When Sc3MgRu2 (P4/mmm) is calculated with r²SCAN, quasi-harmonic to first order, the mean linear thermal expansion coefficient at 300 K from r2SCAN is 9.7 ×10⁻⁶ K⁻¹, the mean αL (r²SCAN, 300–1000 K) is 10.2 ×10⁻⁶ K⁻¹, the average Grüneisen parameter at 300 K (r2SCAN) is 1.10, the isochoric temperature derivative of pressure at 300 K from r2SCAN is 2.27 MPa/K, the axial thermal expansivity along a at T = 300 K from r²SCAN is 7.1 ×10⁻⁶ K⁻¹ and the αb (300 K, r2SCAN) is 7.1 ×10⁻⁶ K⁻¹.

When LiCAF (LiCAF) is calculated with r²SCAN, quasi-harmonic to first order, the mean linear thermal expansion coefficient at 300 K from r2SCAN is 12.5 ×10⁻⁶ K⁻¹, the mean αL (r²SCAN, 300–1000 K) is 14.8 ×10⁻⁶ K⁻¹, the average Grüneisen parameter at 300 K (r2SCAN) is 0.94 and the isochoric temperature derivative of pressure at 300 K from r2SCAN is 2.68 MPa/K. Measurements on it find a linear thermal expansion coefficient of 22 10⁻⁶/K (trigonal, single crystal, along a).

When Ca6GeO8 (Fm-3m) is calculated with r²SCAN, quasi-harmonic to first order, the mean linear thermal expansion coefficient at 300 K from r2SCAN is 10.3 ×10⁻⁶ K⁻¹, the mean αL (r²SCAN, 300–1000 K) is 11.7 ×10⁻⁶ K⁻¹, the average Grüneisen parameter at 300 K (r2SCAN) is 1.43 and the isochoric temperature derivative of pressure at 300 K from r2SCAN is 3.47 MPa/K.

We ran r²SCAN, quasi-harmonic to first order on NaCl-type hafnium carbide and found that its mean linear thermal expansion coefficient at 300 K from r2SCAN is 5.6 ×10⁻⁶ K⁻¹, its mean αL (r²SCAN, 300–1000 K) is 6.6 ×10⁻⁶ K⁻¹, its average Grüneisen parameter at 300 K (r2SCAN) is 1.61 and its isochoric temperature derivative of pressure at 300 K from r2SCAN is 4.05 MPa/K. In the lab, it shows a linear thermal expansion coefficient of 6.6 10⁻⁶/K (B1 (NaCl), MC_x).

When As₂Sn (Pa-3) is calculated with r²SCAN+rVV10, quasi-harmonic to first order, the mean linear thermal expansion coefficient at 300 K from r2SCAN is 12.2 ×10⁻⁶ K⁻¹, the mean αL (r²SCAN, 300–1000 K) is 13.1 ×10⁻⁶ K⁻¹, the average Grüneisen parameter at 300 K (r2SCAN) is 1.40 and the isochoric temperature derivative of pressure at 300 K from r2SCAN is 2.32 MPa/K.

When Mg2IrCu3 (R-3m) is calculated with r²SCAN, quasi-harmonic to first order, the mean linear thermal expansion coefficient at 300 K from r2SCAN is 12.0 ×10⁻⁶ K⁻¹, the mean αL (r²SCAN, 300–1000 K) is 12.7 ×10⁻⁶ K⁻¹, the average Grüneisen parameter at 300 K (r2SCAN) is 1.69 and the isochoric temperature derivative of pressure at 300 K from r2SCAN is 4.57 MPa/K.